crystal	space group	case	method	mean outward shift of the defect site's first shell of neighbours [Å]	largest shift of a host atom [Å]
CsFeGaF6	P312	neutral F vacancy, 27-atom cell	r2SCAN meta-GGA	-0.143	1.259